{"formula": "BaSrSc2Se6", "sg": "Cm", "xc": "r2SCAN", "ε(0)": 15.1}
{"formula": "tetragonal Zn2SiO4", "sg": "I-42m", "experimental value": "Zn2SiO4 (willemite, R-3): static permittivity 6.6 (ceramic, millimetre-wave frequency)", "xc": "PBEsol", "ε(0)": 6.8}
{"formula": "TaNbSb2O10", "sg": "Amm2", "xc": "PBEsol", "ε(0)": 12.4}
{"formula": "tetragonal Zn6CuMn", "sg": "P4/mmm", "case": "(001) biaxial strain, ε = +1%", "xc": "HSE06", "electronic DOS in a window of about ±0.2 eV centered on the Fermi energy [states/eV per atom]": 0.223, "spin polarization near EF [%]": -12.41, "maximum spin magnetic moment on a single atom [μ_B]": 4.203, "average in-plane normal stress (+ tensile, − compressive) [GPa]": 0.610}